crystal & symmetry & system & functional & remark & result \\
\hline
tungstia (WO₃) & Cc, monoclinic & (20-1) slab, on: cation & r2SCAN+U & - & energy of adsorption of H₂O at a metal or metalloid ion site -1.51 eV; energy of adsorption of NH₃ at a metal or metalloid ion site -1.86 eV; adsorption energy difference (H₂O minus NH₃) at a metal or metalloid cation site 0.36 eV \\
MnHgTeO₆ & Pna2₁, orthorhombic & (210) slab & r2SCAN & - & energy of adsorption of H₂O at a metal or metalloid ion site -0.84 eV \\
lithium zinc molybdenum oxide Li₂ZnMo₂O₈ & P1, triclinic & (101) slab, on: cation & r2SCAN+U & - & energy of adsorption of H₂O at a metal or metalloid ion site -1.05 eV; energy of adsorption of NH₃ at a metal or metalloid ion site -1.47 eV; adsorption energy difference (H₂O minus NH₃) at a metal or metalloid cation site 0.43 eV \\
α-mercury(II) chromate & - & (001) slab & r2SCAN & - & energy of adsorption of H₂O at a metal or metalloid ion site -0.73 eV; energy of adsorption of NH₃ at a metal or metalloid ion site -1.06 eV; adsorption energy difference (H₂O minus NH₃) at a metal or metalloid cation site 0.33 eV \\
Ti2W3O13 & C2221 & (010) surface, on: cation & r2SCAN+U & - & energy of adsorption of H₂O at a metal or metalloid ion site -1.04 eV; energy of adsorption of NH₃ at a metal or metalloid ion site -1.38 eV; adsorption energy difference (H₂O minus NH₃) at a metal or metalloid cation site 0.34 eV \\
Ni₂Cu₂TeO₆ & C2/m, monoclinic & (001) slab, on: cation & r2SCAN+U & - & energy of adsorption of H₂O at a metal or metalloid ion site -1.28 eV; energy of adsorption of NH₃ at a metal or metalloid ion site -1.71 eV; adsorption energy difference (H₂O minus NH₃) at a metal or metalloid cation site 0.43 eV \\
diniobium pentoxide (Nb₂O₅) & I-4, tetragonal & (100) slab, on: cation & r2SCAN & - & energy of adsorption of H₂O at a metal or metalloid ion site -1.01 eV; energy of adsorption of NH₃ at a metal or metalloid ion site -1.20 eV; adsorption energy difference (H₂O minus NH₃) at a metal or metalloid cation site 0.19 eV \\
wurtzite CoO & P63mc & (10-10) surface, on: cation & r2SCAN & - & energy of adsorption of H₂O at a metal or metalloid ion site -1.07 eV; energy of adsorption of NH₃ at a metal or metalloid ion site -1.31 eV; adsorption energy difference (H₂O minus NH₃) at a metal or metalloid cation site 0.24 eV \\
calcium nickel manganese oxide Ca₃NiMnO₆ & R-3c, rhombohedral & (11-20) slab & r2SCAN+U & with the H2O split & energy of adsorption of H₂O at a metal or metalloid ion site -1.73 eV; adsorption energy difference (CO minus H₂O) at a metal or metalloid cation site 1.26 eV \\
scandium titanium oxide ScTiO₃ & R-3, rhombohedral & (01-12) slab & r2SCAN+U & - & energy of adsorption of H₂O at a metal or metalloid ion site -1.28 eV; energy of adsorption of NH₃ at a metal or metalloid ion site -1.20 eV; adsorption energy difference (H₂O minus NH₃) at a metal or metalloid cation site -0.08 eV \\
Pa₂Pt₂Y₂Ce₇O₂₄ & Immm, orthorhombic & (123) slab, on: cation & r2SCAN+U & with the H2O split & energy of adsorption of H₂O at a metal or metalloid ion site -1.87 eV; adsorption energy difference (H₂O minus NH₃) at a metal or metalloid cation site 0.51 eV \\
radium cerium osmium oxide Ra₂CeOsO₆ & R-3m, rhombohedral & (10-14) slab & r2SCAN & with the H2O split & energy of adsorption of H₂O at a metal or metalloid ion site -1.17 eV \\
ZnFe2(SeO4)4 & P-1 & (001) surface, on: cation & r2SCAN+U & - & energy of adsorption of H₂O at a metal or metalloid ion site -1.00 eV; energy of adsorption of NH₃ at a metal or metalloid ion site -1.44 eV; adsorption energy difference (H₂O minus NH₃) at a metal or metalloid cation site 0.44 eV \\
ramsdellite TiO2 & Pnma & (001) surface, on: cation & r2SCAN+U & - & energy of adsorption of H₂O at a metal or metalloid ion site -0.93 eV; energy of adsorption of NH₃ at a metal or metalloid ion site -1.13 eV; adsorption energy difference (H₂O minus NH₃) at a metal or metalloid cation site 0.20 eV \\
Ti2O3 & Immm & (103) surface, on: cation, u: Ti 2.5 & r2SCAN+U with 2.5 eV on Ti & with the H2O split & energy of adsorption of H₂O at a metal or metalloid ion site -0.98 eV; adsorption energy difference (CO minus H₂O) at a metal or metalloid cation site 0.24 eV \\
Ba3Pt2ZrO9 & P63/mmc & (10-10) surface, on: cation & r2SCAN & with the H2O split & energy of adsorption of H₂O at a metal or metalloid ion site -1.48 eV \\
copper(I) orthovanadate (Cu₃VO₄) & R3c, rhombohedral & (11-20) slab & r2SCAN+U & - & energy of adsorption of H₂O at a metal or metalloid ion site -0.47 eV; energy of adsorption of NH₃ at a metal or metalloid ion site -0.72 eV; adsorption energy difference (H₂O minus NH₃) at a metal or metalloid cation site 0.25 eV \\